Simulation summary

compound & space group & system & theory & migration barrier for O by vacancies in a neutral cell along the easiest path [eV] \\
\hline
Mg7Fe2O9 & C2 & ion: O, by: vacancy, charge: 0, directions: 1 & r2SCAN+U (on a learned potential's structures, which DFT didn't relax again where its forces were small, with any size correction from that potential's own relaxations) & 2.05 \\